Calculations on Hf3SiO in Cmcm, #63 (keeping the Ti3SiO lattice) with hybrid DFT (HSE06) yield an electronic density of states near the Fermi level (within about 0.2 eV) of 0.171 states/eV per atom.

Calculations on intermetallic Sc2Rh4PbAl in P4/mmm, #123 with rev-vdW-DF2 yield an electronic density of states near the Fermi level (within about 0.2 eV) of 0.314 states/eV per atom.

With DFT-PBEsol, we obtain for HfTaCSi in R3m, #160 an electronic density of states near the Fermi level (within about 0.2 eV) of 0.564 states/eV per atom and a mean Fermi velocity ⟨vF⟩ of 4.405 10⁵ m/s.

With DFT (LDA), we obtain for intermetallic Nb2Mo3 in R-3m, #166 an electronic density of states near the Fermi level (within about 0.2 eV) of 0.564 states/eV per atom.

With DFT (LDA), we obtain for calcium technetium fluoride (CaTcF6) in R-3, #148 (under biaxial strain of -3% in the (0001) plane) (remark: doubtful: the average over energy may be far from the value at the Fermi level itself, and can even change the other way) an electronic density of states near the Fermi level (within about 0.2 eV) of 1.846 states/eV per atom.

Calculations on Zr2IrRh3 in R-3m with vdW-DF-C09 yield an electronic density of states near the Fermi level (within about 0.2 eV) of 1.041 states/eV per atom.

Calculations on strontium palladium lithium arsenide (Sr2PdLiAs2) in P-6m2, #187 with N12-SX yield an electronic density of states near the Fermi level (within about 0.2 eV) of 0.236 states/eV per atom.

With hybrid DFT (HSE06), we obtain for NbV2Si in Ama2 an electronic density of states near the Fermi level (within about 0.2 eV) of 0.739 states/eV per atom.

Calculations on ReF6 in R-3 (at 4 GPa) with r2SCAN+D3(BJ) (remark: doubtful: the run may have ended in a false, metastable or unconverged electronic or spin state) yield an electronic density of states near the Fermi level (within about 0.2 eV) of 0.718 states/eV per atom, a spin polarization near the Fermi level of 100 % and a largest on-site spin moment of 0.554 Bohr magnetons.

Calculations on ThCr2Si2-type BaRh2As2 in I4/mmm, #139 (ε = +2% along [001], all other strain components zero) with DFT (r2SCAN) yield an electronic density of states near the Fermi level (within about 0.2 eV) of 0.664 states/eV per atom, a strain energy Es of 2.420 meV/atom and an axial stress under uniaxial loading (tensile positive) of 1.994 GPa.

Calculations on intermetallic Co4CuAl3 in Pmmm, #47 (1.5 GPa) with AM05+SOC yield an electronic density of states near the Fermi level (within about 0.2 eV) of 0.638 states/eV per atom, a largest on-site spin moment of 0.488 Bohr magnetons and a maximum on-site orbital magnetic moment (absolute value) of 0.031 Bohr magnetons.

With r2SCAN+SOC, we obtain for intermetallic BaSrMg2In6 in C222, #21 (under biaxial strain of -3% in the (001) plane) an electronic density of states near the Fermi level (within about 0.2 eV) of 0.297 states/eV per atom.

Calculations on TiNbO4 in I-4m2 with TPSS yield an electronic density of states near the Fermi level (within about 0.2 eV) of 0.531 states/eV per atom, a spin polarization near the Fermi level of 72.71 % and a largest on-site spin moment of 0.461 Bohr magnetons.

With MVS, we obtain for intermetallic RuPtRhAl in F-43m, #216 (keeping the RuPtNiAl lattice) (remark: doubtful: the average over energy may be far from the value at the Fermi level itself, and can even change the other way) an electronic density of states near the Fermi level (within about 0.2 eV) of 1.331 states/eV per atom.

Calculations on intermetallic Pd2AgCu2In in P-6m2, #187 (8 GPa) with DFT (LDA) yield an electronic density of states near the Fermi level (within about 0.2 eV) of 0.344 states/eV per atom.

Calculations on potassium barium iridium oxide (K2BaIrO5) in Immm, #71 (+1% (001) biaxial strain, out-of-plane dimension fixed) with vdW-DF-cx yield an electronic density of states near the Fermi level (within about 0.2 eV) of 0.811 states/eV per atom.

Calculations on manganese boride (MnB4) in Immm, #71 with DFT (r2SCAN) yield an electronic density of states near the Fermi level (within about 0.2 eV) of 0.099 states/eV per atom, a spin polarization near the Fermi level of -21.29 % and a largest on-site spin moment of 0.716 Bohr magnetons.

With DFT (LDA), we obtain for intermetallic Fe3Ni5 in P4/mmm, #123 an electronic density of states near the Fermi level (within about 0.2 eV) of 0.832 states/eV per atom, a spin polarization near the Fermi level of -49.44 % and a largest on-site spin moment of 2.543 Bohr magnetons.

Calculations on Nb4ReMo in Cmmm with DFT (LDA) yield an electronic density of states near the Fermi level (within about 0.2 eV) of 0.584 states/eV per atom.

Calculations on intermetallic Zr2AuZn3 in R-3m, #166 with SOGGA11 yield an electronic density of states near the Fermi level (within about 0.2 eV) of 1.323 states/eV per atom.

With DFT (LDA), we obtain for lead magnesium zinc selenide (Pb2MgZnSe4) in Pmmm, #47 an electronic density of states near the Fermi level (within about 0.2 eV) of 0.179 states/eV per atom.

With hybrid DFT (HSE06), we obtain for uranium tungsten nitride (UWN4) in P4/mmm, #123 (+1.5% (001) biaxial strain, out-of-plane dimension fixed) an electronic density of states near the Fermi level (within about 0.2 eV) of 0.134 states/eV per atom, a strain energy Es of 12.05 meV/atom and a mean in-plane stress σ∥ (positive = tensile) of 11.69 GPa.

With DFT-PBEsol, we obtain for Nb3Cr5 in Cmmm an electronic density of states near the Fermi level (within about 0.2 eV) of 0.678 states/eV per atom.

With DFT (LDA), we obtain for V4AuAlC2 in P-6m2 an electronic density of states near the Fermi level (within about 0.2 eV) of 0.456 states/eV per atom.

Calculations on intermetallic YCoIn5 in P4/mmm, #123 with DFT (r2SCAN) yield an electronic density of states near the Fermi level (within about 0.2 eV) of 0.325 states/eV per atom.

Calculations on Li3SbS4 in I4/mmm (at 6 GPa) with EV93 (remark: doubtful: the average over energy may be far from the value at the Fermi level itself, and can even change the other way) yield an electronic density of states near the Fermi level (within about 0.2 eV) of 0.440 states/eV per atom.

With OFR2, we obtain for intermetallic Nb2VNi in Ama2, #40 ([010] axis strained uniaxially by +1.6%) an electronic density of states near the Fermi level (within about 0.2 eV) of 1.349 states/eV per atom.

With TM, we obtain for hafnium palladium phosphide (HfPdP) in P-62m, #189 an electronic density of states near the Fermi level (within about 0.2 eV) of 0.587 states/eV per atom.

With mBEEF, we obtain for barium silver copper germanide (Ba2Ag4CuGe3) in P-4m2, #115 (remark: doubtful) an electronic density of states near the Fermi level (within about 0.2 eV) of 0.410 states/eV per atom.

Calculations on hafnium zirconium niobium nitride (Hf2Zr2NbN5) in R-3m, #166 (keeping the Hf2Ti2NbN5 lattice) with optB86b-vdW (remark: doubtful) yield an electronic density of states near the Fermi level (within about 0.2 eV) of 0.345 states/eV per atom.

Calculations on Zr6Ge2N in P-31m, #162 with DFT (r2SCAN) yield an electronic density of states near the Fermi level (within about 0.2 eV) of 0.723 states/eV per atom.

Calculations on HgZnSSe in P2/m, #10 (keeping the CdZnSSe lattice) with hybrid DFT (HSE06) yield an electronic density of states near the Fermi level (within about 0.2 eV) of 0.206 states/eV per atom.